TiSi2 in Cmcm, dissolved Ga, rich limits set by the pure elements or spontaneous vacancies, ignoring other compounds
functional: PBEsol on r²SCAN geometries
remark: the same calculation in r2SCAN missed its lab check
equilibrium activation energy of diffusion by Si vacancies, from its most stable site (Ti-rich): 0.84 eV
equilibrium activation energy of diffusion by Si vacancies, from its most stable site (Si-rich): 1.85 eV